DFT results

D019 Fe3Sn, platinum incorporated on the tin sublattice (Pt_Sn), 1 out of 6 by AM05 (remark: doubtful) → net spin moment of the cell 43.02 μB
Al2 Ga3 In1 N6 (#157), neutral nitrogen-site vacancy (V_N) (next to 2 Al, 1 Ga and 1 In), periodic cell with 36 atoms by DFT-PBEsol (remark: doubtful: the cell isn't fully relaxed) → net spin moment of the cell 0.397 μB, largest spin moment on one atom 0.027 μB
C1 F1 K1 Mn1 O3 (#188), neutral oxygen-site vacancy (V_O), periodic cell with 42 atoms by DFT-PBEsol (remark: not the ground state) → net spin moment of the cell 30 μB, largest spin moment on one atom 4.248 μB
Ca1 F5 Ti1 (#15), lead incorporated on the titanium sublattice (Pb_Ti), 16.7% Pb-doped by DFT-PBEsol → net spin moment of the cell 4 μB, largest spin moment on one atom 0.664 μB
Ca1 H1 Sb1 Zn1 (#160), tin incorporated on the antimony sublattice (Sn_Sb), 1 out of 8 by optB88-vdW (remark: doubtful) → net spin moment of the cell 0.398 μB, largest spin moment on one atom 0.092 μB
In1 N8 Sc4 Y3 (#160), neutral scandium-site vacancy (V_Sc) (site 3 of 4), periodic cell with 48 atoms by DFT-PBEsol (remark: doubtful: the moment doesn't fit the electron count, so bands are partly filled on this k-mesh) → net spin moment of the cell 1.625 μB, largest spin moment on one atom 0.244 μB
tetragonal barium tungstate, copper incorporated on the tungsten sublattice (Cu_W), 25% Cu-doped by DFT-PBEsol (remark: doubtful: the cells may be in different spin or electronic states, so their differences needn't come from the stated change) → net spin moment of the cell 1 μB, largest spin moment on one atom 0.277 μB
α-PbO2-type germanium oxide, bismuth incorporated on the germanium sublattice (Bi_Ge), 1 out of 8 by DFT-r2SCAN (remark: doubtful: the moment doesn't fit the electron count, so bands are partly filled on this k-mesh) → net spin moment of the cell 0.781 μB, largest spin moment on one atom 0.142 μB